Computed values

crystal  space group  system  theory  remark  surface energy σ [J/m2]
monoclinic Nb$_{2}$Mg$_{2}$O$_{7}$(110) slab  #12  5.2 Å thick  r²SCAN  -  0.9
hexagonal Sn$_{3}$CuAu$_{2}$(11$\bar{2}$0) slab  #182  11.1 Å thick  PET-MAD-S 1.6 (machine-learned potential)  -  0.7
orthorhombic Rh$_{2}$SrB$_{2}$(010) slab  #70  4.7 Å thick  HSE  doubtful: it includes the strain energy of another functional's geometry  1.5
rhombohedral Ga$_{4}$InNAs$_{4}$(11$\bar{2}$0) slab  #160  5.9 Å thick  GGA-PBEsol  -  0.7
monoclinic ordered Hf$_{0.5}$Ti$_{0.5}$N(100) slab  #12  13.9 Å thick  optB86b-vdW  doubtful: it includes the strain energy of another functional's geometry  3.0
tetragonal Cu$_{3}$Ag(001) slab  #129  13.7 Å thick  MACE-MPA-0 (machine-learned potential)  -  0.7
Li2UBr6  C2/m  (110) surface, 11.4 Å film  PET-OMat-S+D3(BJ) (machine-learned potential)  -  0.1
VPd2  Immm  (100) surface, 6.7 Å film  SevenNet-0 (machine-learned potential)  -  1.8
tetragonal ZnPd$_{4}$Sc$_{5}$(110) slab  #123  9.2 Å thick  HSE  doubtful: it includes the strain energy of another functional's geometry  1.2
monoclinic AlZnLa(110) slab  #12  15.8 Å thick  MS1  doubtful: it includes the strain energy of another functional's geometry  1.3
TaNbWSi6  Fmm2  (100) surface, 9.2 Å film  r²SCAN  -  2.2
PtPdCu2  Fm-3m  (110) surface, 8.4 Å film  GGA-PBEsol  -  1.8